Zn4Ni5Si2 [Immm, #71] / r2SCAN / net magnetic moment μ: 0.00 μ_B/atom
ytterbium(II) chloride (YbCl2) [P-3m1, #164] / HSE06+D3 / net magnetic moment μ: 0.00 μ_B/atom
TiPaLaN3 [Imm2, #44] / r2SCAN (remark: the magnetic order is undecided) / net magnetic moment μ: 0.09 μ_B/atom
MoZr2CN2 [I4/mmm, #139] / r2SCAN / net magnetic moment μ: 0.00 μ_B/atom
ZnBeTe2 [Pna21] / r2SCAN+rVV10 / net magnetic moment μ: 0.00 μ_B/atom
VMnCuO4 [Cmcm, #63] / r2SCAN / net magnetic moment μ: 0.00 μ_B/atom
Ni5As3 [C2/c, #15] / r2SCAN / net magnetic moment μ: 0.00 μ_B/atom
I-copper tungsten selenide / r2SCAN+rVV10 / net magnetic moment μ: 0.00 μ_B/atom
BiSe2 [P-3m1] / rev-vdW-DF2 / net magnetic moment μ: 0.00 μ_B/atom
In5Rh6Li [C2/m, #12] / r2SCAN / net magnetic moment μ: 0.00 μ_B/atom
LaSr4SbTe2Se2 [R3m, #160] / r2SCAN+rVV10 / net magnetic moment μ: 0.00 μ_B/atom
Bi4RhNi [P2/m, #10] / r2SCAN+rVV10 / net magnetic moment μ: 0.00 μ_B/atom
In22Au2Ge9S44 [P-1, #2] / r2SCANh / net magnetic moment μ: 0.00 μ_B/atom
Y4C3 [I-43d] / r2SCANh / net magnetic moment μ: 0.00 μ_B/atom
Ru6NbTa [Fm-3m, #225] / r2SCAN / net magnetic moment μ: 0.00 μ_B/atom
Ga4CdO7 [C2/c, #15] / r2SCAN / net magnetic moment μ: 0.00 μ_B/atom